First-principles data

Co substituting for Cu at the Σ5 (310)[001] symmetric tilt grain boundary in θ-CuAl2, 2.2 solutes per nm² of boundary
functional: r²SCAN
remark: may include another fault beside the boundary
shortest Co-Al distance: 2.32 Å
shortest Co-Cu distance: 2.35 Å
Bader charge of the Co solute: -3.56 e
expansion normal to the boundary, relative to the clean one: -0.06 Å

Σ9 (221) symmetric tilt grain boundary about the [1-10] axis in CsCl-type NiAl with Co in place of Ni, 4.06 solutes per nm² of boundary
functional: r²SCAN
remark: a lower structure may exist; the solute's site lies off the boundary plane
shortest Co-Al distance: 2.42 Å
shortest Co-Ni distance: 2.64 Å
Bader charge of the Co solute: -2.03 e
expansion normal to the boundary, relative to the clean one: -0.04 Å